Task: estimate the HSE result for hydrogen at the oxygen position in monoclinic HfO2 (P21/c, no. 14) (4e site, 3 Hf + 1 O neighbors, mean distance 2.19 Å).
Answer: r_min(H–Hf), charge state q = +1 2.09 Å, H displacement from the ideal lattice site, charge state +1 0.06 Å, r_min(H–Hf), charge state q = 0 2.09 Å, H displacement from the ideal lattice site, charge state 0 0.13 Å, r_min(H–Hf), charge state q = -1 2.02 Å and H displacement from the ideal lattice site, charge state -1 0.48 Å